Computed values

The initial uptake of tetrakis(dimethylamido)hafnium after the inhibitor acetic acid (100 Pa; a full layer wherever it stays) on bare W(110) versus AlN(0001), with NH2 on three in four of the top Al atoms and NH3 on the rest (precursor at 10 Pa) was studied in transition-state theory on r2SCAN+rVV10 (no better than guessing on published processes) (remark: this method missed its lab check on sticking probabilities; first steps on ideal surfaces, not a film's selectivity; this approach missed its lab check on selectivity; uptake on W(110) is rough), where its log10[uptake rate on W(110) / uptake rate on AlN] at 150 °C equals -25.5, its log10[uptake rate on W(110) / uptake rate on AlN] at 250 °C equals -21.1 and its log10[uptake rate on W(110) / uptake rate on AlN] at 350 °C equals -18.1.